formula, theory, remark, formation energy w.r.t. Ti(s) + CH4(g) + HI(g) + H2(g) [eV]
Ti(CH3)I3 adsorbed on an aluminum-terminated γ-TiAl(110) slab, r2SCAN+rVV10//rev-vdW-DF2, the same calculation in rev-vdW-DF2 missed its lab check; the slab's lower magnetic state isn't used, -5.45